Calculated properties

Crystal  Symmetry  Theory  Result
MgNa6O16S4  P1, No. 1  r²SCAN+rVV10  energy above competing phases 29 meV/atom
P4SiSr4 (110) surface  P-43n, No. 218  r²SCAN+rVV10  ionization energy 3.0 eV
C6HfMo3Ti2  P6_322, No. 182  DFT-r2SCAN  bulk modulus 311 GPa
ordered Mg0.5Cd0.5Te  Cmmm, No. 65  DFT-r2SCAN  computed least direct gap 2.01 eV